Calculated properties

C3 Ge1 Si4 [Pmc21, #26], (1 1 0)-oriented surface, 8.6 Å slab; HSE12; electron affinity χ: 3.9 eV
Ag2 Cd1 Se1 Si1 Te3 [Cm, #8]; HSE06; cell parameter a: 8.695 angstrom; b lattice parameter: 8.809 angstrom; lattice parameter c: 7.603 angstrom; density: 5.634 g/cm^3; mean nearest-neighbor separation: 2.532 angstrom; average bond length from Cd to its 4 closest atoms: 2.838 angstrom
Li1 O2 Rb1 Zn1 [I-4m2, #119], Cd replacing Li, substitution level 1/5; r²SCAN; theoretical largest Eg near the Fermi energy: 2.036 eV; theoretical energy gap between occupied and unoccupied states: 0.000 eV
LaRu2In2B [P4/mmm], neutral He interstitial, 24-atom cell; GGA-PBEsol; electronic density of states near the Fermi level (within about 0.4 eV): 0.436 states/eV per atom
Ca1 I1 N1 Sr1 [P63mc, #186]; MGGAC; theoretical largest Eg near the Fermi energy: 2.738 eV; theoretical energy gap between occupied and unoccupied states: 2.738 eV
Cd7 Se5 Te3 Zn1 [P3m1, #156], Bi replacing Se (site 3 of 5), substitution level 1/15; r2SCAN+rVV10; theoretical energy gap between occupied and unoccupied states: 0.000 eV
As3 Cu4 Ge1 Sr2 [P-4m2, #115]; r²SCAN; cell parameter a: 4.246 angstrom; lattice parameter c: 10.25 angstrom
Pt8Sn [I4/mmm], (100) surface, 8.4 Å film; r²SCAN; electron work function: 5.2 eV
PrMnGe [P4/nmm]; HSE12; theoretical VBM–CBM gap: 0.0 eV
boron monoselenide [Fmm2, #42]; HSE06+D3; theoretical Eg^dir: 4.047 eV; direction-averaged hole mass mh (harmonic mean): 0.691 m₀
Mo4 S1 Se6 Te1 [P3m1, #156], neutral native Te interstitial, simulation box of 48 atoms; optB88-vdW (remark: doubtful: the cells may differ in a second way, such as a distortion that only some of them made, so their differences needn't come from the stated change); theoretical energy gap between occupied and unoccupied states: 0.000 eV
ordered InP0.5Sb0.5 [P-3m1, #164]; HISS; theoretical VBM–CBM gap: 0.0 eV
ordered NaCl0.8Br0.2 [C2/m, #12], (1 1 0)-oriented surface, 11.4 Å slab; v2-sregTM; electron affinity χ: 2.0 eV
ordered Mg0.25Zn0.75Cu [P4/mmm, #123], neutral vacancy on the Zn sublattice (site 3 of 3), pure-element reservoirs, 32-atom supercell; r²SCAN; formation energy E_f: 1.3 eV
Al2 Au4 La1 Zn1 [R-3m, #166], Sn replacing Zn, substitution level 1/4; HSE06 (remark: doubtful); substitution energy: 1.1 eV
B2 Nb3 [P4/mbm, #127], Cd replacing Nb (12-fold site), substitution level 1/18; r²SCAN; substitution energy: 2.1 eV
Ge1 Pb1 Si3 [Imm2, #44]; SOGGA; V/N: 24 Å3/atom
Pt2 Rh1 Ti3, (110)-oriented film, ~8 Å thick ({110} of the parent tetragonal lattice), outermost Pt replaced by Au; HSE06; theoretical VBM–CBM gap: 0.0 eV
Ga1 Ir2 Y5 [Fmmm, #69], Zn replacing Ga, substitution level 1/4; GGA-PBEsol; substitution energy: 0.6 eV
ordered Mg0.2Cd0.8O [I-4, #82]; GGA-PBEsol; elastic constant C33: 122.4 GPa; elastic constant C44: 35.85 GPa; VRH Poisson's ratio: 0.409; longitudinal sound velocity vl (polycrystalline): 4.760 km s⁻¹; aggregate shear-wave velocity VS: 1.871 km s⁻¹; Debye temperature (elastic): 254.4 K
Sc3RhNi2SiGe2 [Amm2]; GGA-PBEsol; V/N: 15 Å3/atom
La8 Sn5 Te1 [I-4, #82], neutral Sn-on-La antisite (site 1 of 2), simulation box of 28 atoms; GGA-PBEsol; electronic density of states near the Fermi level (within about 0.4 eV): 0.749 states/eV per atom
Ca1 Hg1 O2 [P63/mmc, #194], (11-20)-oriented surface, 7.1 Å slab; r²SCAN; theoretical VBM–CBM gap: 2.7 eV
Hf2Ge [I4/mcm], Au substituting for Hf, 1 in 16; OFR2; electronic density of states near the Fermi level (within about 0.4 eV): 0.546 states/eV per atom
Pd1 Pt1 Si4 [R-3m, #166], (11-20)-oriented surface, 8.2 Å slab; MS-B86bl (remark: doubtful: it includes the strain energy of another functional's geometry); E_surf: 0.9 J/m^2
Ge1 Si2 Sn3 [I-4m2, #119], neutral vacancy on the Sn sublattice (next to 4 Si), pure-element reservoirs, 30-atom supercell; r²SCAN (remark: doubtful: it includes the strain energy of another functional's geometry); formation energy E_f: 2.3 eV
Ta5Si3 [Fmmm], Mn substituting for Si (10-fold site), 1 in 12; HSE03; electronic density of states near the Fermi level (within about 0.4 eV): 0.274 states/eV per atom; spin polarization around the Fermi energy: -7.09 %; total spin magnetic moment of the cell: 4.087 μ_B; maximum atom-resolved spin moment: 3.959 μ_B
Ir5 Ru7 [P3m1, #156]; GGA-PBEsol; formation energy per atom: 0.0 eV/atom
Ag8 Au2 In1 [C2/m, #12], (0 0 1)-oriented surface, 12.5 Å slab; r²SCAN; theoretical VBM–CBM gap: 0.0 eV
Ca5 Mg1 [P4/mmm, #123], neutral O interstitial defect, simulation box of 24 atoms; HSE12s; electronic density of states near the Fermi level (within about 0.4 eV): 0.839 states/eV per atom
As1 N1 Zr2, (110)-oriented film, slab thickness ca. 8 Å, Miller indices {100} in the underlying cubic lattice, P substitution at the outermost As positions; rev-vdW-DF2; electron work function: 3.6 eV
Nb1 Pt9 Sc2 [P4/mmm, #123], Ni replacing Pt (site 2 of 4), substitution level 1/18; HSE06; substitution energy: 1.0 eV